Simulation summary

| compound | space group | system | functional | result |
|---|---|---|---|---|
| V4GaGe | P4/mmm | Si substituting for Ge, 1 in 4 | r²SCAN+SOC | DOS near E_F (about ±0.4 eV) 0.721 states/eV per atom |
| Pd5AgSi | P4/mmm | Mg_Ag, 1 in every 4 substituted | HSE06 | DOS near E_F (about ±0.4 eV) 0.278 states/eV per atom |
| Ni3PdGe4 | Cc | - | PBEsol | DOS near E_F (about ±0.4 eV) 0.315 states/eV per atom; mixing enthalpy with respect to Pnma NiGe and Pnma PdGe 25.01 meV atom⁻¹ |
| TiTa2Ru5Al2 | P4/mmm | Fe_Ru (next to 8 Al), x_Fe = 20% | LDA | DOS near E_F (about ±0.4 eV) 0.618 states/eV per atom |
| Zr5Si3 | P-31m | - | PBEsol | DOS near E_F (about ±0.4 eV) 0.516 states/eV per atom |
| Zr3NbSi4C8 | Pm | P_C (site 1 of 8), 1 in every 16 substituted | HISS | DOS near E_F (about ±0.4 eV) 0.202 states/eV per atom |
| LaAg6Al2 | P4/mmm | - | SCAN | DOS near E_F (about ±0.4 eV) 0.403 states/eV per atom |
| Pt4CuAl3 | C2/m | - | PBEsol | DOS near E_F (about ±0.4 eV) 0.230 states/eV per atom |